When a shorted capacitor of wurtzite Al0.67Sc0.33N (0001) between Mo(110) electrodes (8 cation planes thick, ordered alloy with zigzag chains of the rarer cation, bcc Mo strained to fit the film, abrupt single-domain model, with Hf in place of all the outermost cations at its top interface, polarized away from the top interface, planes counted from the interface that the polarization points away from) is calculated with r²SCAN+rVV10 (remark: not checked against measurements), the density of states at the Fermi level in cation plane 7 is 0.011 per eV per cation and the density of states at the Fermi level in cation plane 8 is 0.051 per eV per cation.
When a surface W atom (bonded to H and 10 W, and to C of the adsorbate; level with the adsorbate-free surface's top heavy atom) beside intact adsorbed (benzene)(1,3-cyclohexadiene)ruthenium on clean W(110) (coverage 0.88 per nm²) is calculated with r²SCAN on r²SCAN+rVV10 geometries (remark: partly dissociated, with a bond stretched by over 18%), the Bader charge of W (ground state) is 0.18 e and the Bader charge of W (with the core hole, counting its charge) is -0.42 e.
We ran DFT (r2SCAN) on an O atom (bonded to 3 In and 1 Ga; 2.57 Å from the defect) at an O vacancy holding two H (charge +2; as one H on metal and a hydroxyl; the missing O was bonded to 2 In and 2 Ga; nearest metals Ga at 1.8 Å, In at 2.4 Å, Ga at 2.4 Å, In at 2.4 Å and Ga at 3.4 Å) in amorphous indium gallium oxide with an atomic In:Ga ratio of 3:1 (remark: such values missed their lab check; a learned potential made the glass) and found that its quadrupole coupling C_Q of ¹⁷O is -4.09 MHz and its field-gradient asymmetry η is 0.51.
When a free-standing 0.49 nm thick (0001) film of Ta2N [P-3m1] (3 atomic layers, both faces Ta-terminated and cut 1.26 Å above the next N layer) is calculated with DFT (r2SCAN), the density of states at the Fermi level is 0.497 states/(eV atom).
We ran hybrid DFT (HSE06) on a vacancy on the C site near the SiO2-on-4H-SiC(1-100) interface (1.2 Å into the 4H-SiC from interface 2, at a site bonded to 4 Si) (remark: one site in one model; a metastable level; this method missed its lab check; includes rebonding) and found that its vertical level above valence band of 4H-SiC (charge +1 to 0) is 2.66 eV, its relaxation energy after the vertical transition (charge +1 to 0) is 1.37 eV, its vertical level above valence band of 4H-SiC (charge 0 to +1) is 0.47 eV, its relaxation energy after the vertical transition (charge 0 to +1) is 0.82 eV and its mass-weighted displacement ΔQ between the charge states (+1/0) is 7.5 amu^½ Å.
When zirconium impurity atoms dissolved in cubic AuAl2 [Fm-3m] (rich limits set by the pure elements or spontaneous vacancies, ignoring other compounds) is calculated with DFT (r2SCAN) (remark: this method missed its lab check), the equilibrium activation energy of diffusion by Al vacancies, from its most stable site (Au-rich) is 1.97 eV and the equilibrium activation energy of diffusion by Al vacancies, from its most stable site (Al-rich) is 2.70 eV.
When the band of the symmetric Hf-O stretch of OH bonded to two Hf (mixed with the bend of OH bonded to two Hf; Hf-O stretch of OH bonded to two Hf; 2 modes per cell) at the reacting site before the step O-H* + O-HfCl3* → (O)2HfCl2* + HCl (earlier: HfCl4 binds at O-H and loses Cl as HCl) on hydroxylated m-HfO2(-111) surface (OH coverage: 2.3 nm⁻² terminal, 2.3 nm⁻² bridging) (1.3 nm² cell) is calculated with rev-vdW-DF2 (remark: not checked against measurements; less sure, as it couples to atoms that were held), the infrared intensity (per cell, field normal to the surface) is 20 km/mol.
We ran r²SCAN+rVV10 on rescaled rev-vdW-DF2 geometries on S substituting for one Ti atom 4.2 Å below the (100) surface of TiN (remark: the same calculation in rev-vdW-DF2 missed its lab check on pure metals) and found that its substitution energy (S taken from gaseous H2S minus H2, Ti returned to solid Ti) is 7.79 eV.
We ran optB86b-vdW on a bilayer of GaSe-type GaInSe2 (Se-Ga-In-Se from the bottom) on SnSe2 in AbC CbbC stacking (sites lettered from the bottom, anions in capitals, strained to a common lattice) (remark: not checked against measurements) and found that its electrostatic potential step (vacuum above minus below) is -142.6 mV.
We ran binary-encounter-Bethe (BEB) theory on Hartree-Fock orbitals with an ωB97M-V threshold on gaseous SH(NEt2) (name: (diethylamido)hydridosulfur) (remark: this method missed its lab check) and found that its peak total electron-impact ionization cross section is 16.7 Å².
We ran DFT (r2SCAN) on chlorine interstitial migration in orthorhombic ZrSi2 [Cmcm] (at rest Cl takes a site of Si and pushes that atom out, at the highest saddle for diffusion along [100], Cl next to 2 Zr and 8 Si, host Si displaced off the lattice sites) and found that its Bader charge of Cl is -0.81 e and its Bader volume of Cl is 18.8 Å³.
When cerium incorporated on the silicon sublattice in zinc blende GeSi is calculated with DD-RSH-CAM, the distance from the Ce atom to its nearest neighbour, Ge (charge 0) is 2.80 Å and the displacement of the Ce atom from the lattice site (charge 0) is 1.19 Å.
We ran r²SCAN+rVV10 on a gain peak (mostly the antisymmetric deformation of CH3 bonded to Si) in the infrared difference spectrum (after less before, reacting groups only, field normal to the surface, 20 cm-1 line width) of the step Ga(CH3)3(g) → Ga(CH3)2* + CH3* (at two bonded surface atoms (bare Si and bare Si)) on Si(110) covered with hydrogen except at the reacting site (1.3 nm² cell) (remark: not checked against measurements; the product may have lower forms) and found that its infrared intensity gained (per cell, as that of one line of the same height) is 2.5 km/mol.
When the reaction PH2* → PH* + H* (decomposition of an adsorbed fragment; the group's H moves to a surface Ge atom that is two bonds from its site, and its P atom bonds to a surface Ge atom that is two bonds from its site) at the two atoms of one dimer (Ge-PH2 and Ge-H) on otherwise bare Ge(001)-(2×1) strained +1.5% in plane (2.64 nm² cell) is calculated with transition-state theory on HSE06-D3(BJ)//r²SCAN+rVV10 (remark: r2SCAN+rVV10 missed its lab check on barriers; a state with two lone dangling bonds may have a lower, spin-polarized form; a structure isn't fully relaxed; its electronic state is in doubt; the path was followed in a higher electronic state), the log10 of the rate constant of crossing the barrier in s⁻¹ (300 °C) is -1.1, the log10 of the rate constant of crossing the barrier in s⁻¹ (400 °C) is 1.0 and the log10 of the rate constant of crossing the barrier in s⁻¹ (500 °C) is 2.5.
When one I atom captured by the Pt monovacancy in cubic PtAl2 [Fm-3m] (I next to 8 Al, including the vacancy's formation, I taken from HI with release of H2, removed Pt referred to the pure element) is calculated with PBEsol on rescaled r²SCAN geometries (remark: not checked against measurements), the solution energy (without zero-point energy) is 3.07 eV and the solution energy (with zero-point energy from r2SCAN) is 3.07 eV.
We ran hybrid DFT (HSE06) on an As3≡Ga• dangling bond near the Al2O3/In0.5Ga0.5As(110) interface (1.2 Å into the In0.5Ga0.5As from interface 1, the upper (110) face of In0.5Ga0.5As against Al2O3, total charge +1, reaction: Ga-H → bare Ga + H in a nearby bond) (remark: one path at one site in one model; the bonds that change differ from those named; not checked against measurements) and found that its energy of the transition state relative to the neutral passivated site alone and a hole at the valence edge of In0.5Ga0.5As is 1.10 eV and its energy of the final state relative to the neutral passivated site alone and a hole at the valence edge of In0.5Ga0.5As is 0.81 eV.
We ran DD-r²SCAN on rhodium incorporated on the hafnium sublattice in HfZrO4 [Pc] (net spin 0 μB at charge -1 and 1 μB at charge -2) (remark: a lower electronic state was found; such values missed their lab check) and found that its relaxation energy (charge -1, from the geometry of charge -2) is 1.45 eV, its Huang Rhys factor (charge -1, from the geometry of charge -2) is 34, its effective phonon energy (charge -1, along the -1/-2 configuration coordinate) is 38 meV, its relaxation energy (charge -2, from the geometry of charge -1) is 1.54 eV, its Huang Rhys factor (charge -2, from the geometry of charge -1) is 43 and its effective phonon energy (charge -2, along the -1/-2 configuration coordinate) is 32 meV.
When the reaction Ru(dmpd)2* → Ru(CH3C(CH)CHC(CH2)CH3)(dmpd)* + H* on Ru(10-15) precovered with 11.8 H per nm² (1.69 nm² cell, dmpd: 2,4-dimethylpentadienyl) is calculated with rev-vdW-DF2 (remark: this method missed its lab check on clean surfaces' barriers; an adsorbed state may be short-lived), the activation barrier from the adsorbed reactant is 0.02 eV.
When an In atom (bonded to 5 O at 2.10 to 2.20 Å) in amorphous indium zinc oxide with an atomic In:Zn ratio of 1:3 (defect-free, quenched sample 6) is calculated with LAK on r²SCAN geometries (remark: such values missed their lab check, which had only other elements; a learned potential made the glass), the quadrupole coupling C_Q of ¹¹⁵In is -117 MHz.
When the reaction Mg* + 2 F* + 2 CH4(g) → Mg vacancy + Mg(CH3)2(g) + 2 HF(g) at a top Mg atom (originally bonded to 3 O and 3 F) on fluorinated MgO(111), with 13.1 F per nm² (1.22 nm² cell) is calculated with rev-vdW-DF2//r²SCAN+rVV10 (remark: r2SCAN+rVV10 missed its lab check on which materials etch), the overall reaction energy per atom removed is 10.41 eV.
We ran DFT (r2SCAN) on an unsupported nanowire of diameter 1.56 nm with its axis along [2-1-10], made of hexagonal TaN [P-6m2] (52 atoms per repeat, as Ta26N26) and found that its share of the bulk's bonds lost in the ideal cut (bonds of up to 2.67 Å) is 14 % and its share of undercoordinated atoms in the ideal cut is 40 %.
We ran r²SCAN on HSE06 geometries on antimony incorporated on the nitrogen sublattice in wurtzite AlN [P6_3mc] (charge +3, spin 3/2, about C3v symmetry, nucleus: N with 4 Al at 1.82 to 1.91 Å, 3.42 Å from the atom with the most spin, mean of 3 alike) (remark: the ground state is unsure) and found that its quadrupole coupling eQVzz/h of ¹⁴N is 0.26 MHz and its net spin on the atom (in its Voronoi cell) is 0.055 electrons.
We ran RPBE on r²SCAN geometries on molybdenum incorporated on the nickel sublattice in cubic Ni3Si [Pm-3m] (remark: not checked against measurements) and found that its solution energy (against bulk Mo and bulk Ni) is 1.48 eV.
When polar orthorhombic (Pca21) Hf0.75Zr0.25O2 with Y on 12.5% of the cation sites and compensating vacancies on 3.12% of the O sites (stress-free, one quasi-random Hf21Zr7Y4O62 cell) is calculated with hybrid DFT (HSE06) (remark: not checked against measurements), the mean optical permittivity is 4.34.